DFT results

An In atom (bonded to 5 O; to 6 O without the defect; 2.58 Å from the defect) at an O vacancy holding one H (charge -1; as H on metal; the missing O was bonded to 2 In and 1 Zn; nearest metals In at 1.9 Å, In at 2.0 Å, In at 2.6 Å, Ga at 3.2 Å and Ga at 3.3 Å) in a-InGaZnO4 cooled at a rate of 270 × 10¹² K/s was studied in HSE06 on r2SCAN geometries (remark: such values missed their lab check, which had only other elements; a learned potential made the glass; metals trap two of the electrons, and in HSE06 such forms are almost never as stable as charge +1; includes a lasting rearrangement of the glass), where its quadrupole coupling C_Q of ¹¹⁵In equals 164 MHz.